Computed values

WC predicts that the (110) surface of TaCo2Ga (Fm-3m) (6.2 Å film) (remark: doubtful: it includes the strain energy of another functional's geometry) has a specific surface energy of 2.50 J/m². DFT-r2SCAN gives the (001) surface of CaRuO3 (Pnma) (5.3 Å film) a specific surface energy of 1.39 J/m². DFT-HSE06 gives the (101) surface of Nb5Al3 (I4/mcm) (11.3 Å film) (remark: doubtful: it includes the strain energy of another functional's geometry) a specific surface energy of 2.35 J/m². DFT-HSE06 predicts that Al2MoO6(100) (No. 136) (6.7 Å slab) has a specific surface energy of 1.13 J/m². MS2 gives Cd2OS(110) (No. 122) (5.8 Å slab) (remark: doubtful: it includes the strain energy of another functional's geometry) a specific surface energy of 0.57 J/m². rev-vdW-DF2 gives HfAg(001) (No. 129) (6.5 Å slab) a specific surface energy of 3.02 J/m². DFT-r2SCAN predicts that HgZnS2(010) (No. 8) (9.8 Å slab) has a specific surface energy of 0.36 J/m². DFT-HSE06 gives Nb5Mo3(110) (No. 123) (11.3 Å slab) (remark: doubtful: it includes the strain energy of another functional's geometry) a specific surface energy of 2.66 J/m². PET-OMat-S (machine-learned potential) gives LaPt3Sb(100) (No. 107) (6.2 Å slab) a specific surface energy of 0.82 J/m². GAM predicts that the (100) surface of KGeNO (Pca21) (5.7 Å film) (remark: doubtful: it includes the strain energy of another functional's geometry) has a specific surface energy of 0.66 J/m². DFT (LDA) predicts that WCo2Al(110) (No. 123) (7.6 Å slab) (remark: doubtful: it includes the strain energy of another functional's geometry) has a specific surface energy of 3.19 J/m². DFT-r2SCAN gives the (001) surface of In2GaAlSe6 (C2/c) (10.5 Å film) a specific surface energy of 0.34 J/m². r²SCAN+rVV10 gives In2GaP2Sb(100) (No. 119) (10.5 Å slab) a specific surface energy of 0.68 J/m². DFT-PBEsol predicts that Hf3ZrPd2(110) (No. 99) (6.9 Å slab) has a specific surface energy of 2.06 J/m². SevenNet-l3i5 (machine-learned potential) gives HfNb4N5(100) (No. 87) (10.5 Å slab) a specific surface energy of 1.40 J/m². DFT (LDA) predicts that Na2AgAsS4(100) (No. 82) (3.5 Å slab) (remark: doubtful: it includes the strain energy of another functional's geometry) has a specific surface energy of 0.37 J/m². DFT-HSE06 gives the (100) surface of Pd7In (I4/mmm) (7.8 Å film) (remark: doubtful: it includes the strain energy of another functional's geometry) a specific surface energy of 1.43 J/m². DFT-PBEsol gives scheelite-type TmVO4(001) (5.5 Å slab) a specific surface energy of 0.69 J/m². r²SCAN+SOC gives Hf3Ti2N5(001) (No. 139) (11.0 Å slab) a specific surface energy of 1.32 J/m². SevenNet-0 (machine-learned potential) predicts that the (11-20) surface of Nb2CuCS2 (P3m1) (6.6 Å film) has a specific surface energy of 0.96 J/m². AM05 predicts that In2PAs(110) (No. 29) (10.3 Å slab) (remark: doubtful: it includes the strain energy of another functional's geometry) has a specific surface energy of 0.64 J/m². DFT-PBEsol predicts that Co2Pd2Ni(110) (No. 107) (5.5 Å slab) has a specific surface energy of 2.23 J/m². HISS gives KNaPH(11-20) (No. 156) (14.9 Å slab) (remark: doubtful: it includes the strain energy of another functional's geometry) a specific surface energy of 0.28 J/m². DFT-PBEsol gives the (001) surface of RhAs2 (P21/c) (5.6 Å film) a specific surface energy of 1.14 J/m².